First-principles data

Crystal; Space group; Case; Theory; E_strain [meV per atom]; Axial stress under uniaxial loading (tensile positive) [GPa]
Li4NbO4; I4/m; -3% uniaxial strain along [100]; PBEsol; 2.386; -2.135